According to PBEsol, the Ta-Ga compound Ta5Ga6 (space group Cmmm, no. 65) (at 5 GPa) has a volume per atom of 16 Å^3/atom. At the r²SCAN+D3(BJ) level, Ga2NP (space group Pmma) (remark: doubtful: the cells may differ in a second way, such as a distortion that only some of them made, so their differences needn't come from the stated change) shows a volume per atom of 16 Å^3/atom.